We ran r2SCAN+rVV10 on CaCo2SiO6 [C2/m] and found that its density is 4.38 g/cm³, its energy above competing phases is 45 meV/atom and its cohesive energy is 5.72 eV/atom.
When InSi4P [C2] is calculated with r2SCAN meta-GGA, the theoretical least direct gap is 1.01 eV.
When MgAg3Ga2 [Pmmn] is calculated with r2SCAN meta-GGA, the density is 7.88 g/cm³, the energy above competing phases is 19 meV/atom, the cohesive energy is 2.73 eV/atom and the states at Fermi level is 0.26 per eV per atom.
We ran r2SCAN meta-GGA on tin(II) sulfide [P213] (temperature: 300, carriers: holes, doping: 19) and found that its ratio of the best axis's peak power factor with holes at 300 K by AMSET to the worst axis's at that doping is 1.0, its peak figure of merit with holes at 300 K for an assumed lattice is 0.39, its holes' deformation potential is 1.4 eV and its electronic permittivity, as AMSET was given it is 10.4.
When the (110) surface of orthorhombic MgGeN2 [Pna21] is calculated with r2SCAN meta-GGA (remark: may be polar), the surface energy is 2.10 J/m².
We ran r2SCAN meta-GGA on polar orthorhombic zirconium dioxide (remark: with a line 67% as strong at 287 cm⁻¹) and found that its strongest Raman line between 120 and 400 cm⁻¹ is 122 cm⁻¹.
We ran r2SCAN meta-GGA on BaTiO(BO3)F [P1] and found that its formation energy is -3.21 eV per atom.
When lanthanum bismuth hafnium oxide (LaBiHf2O7) [P43] is calculated with r2SCAN meta-GGA, the bulk modulus is 135 GPa.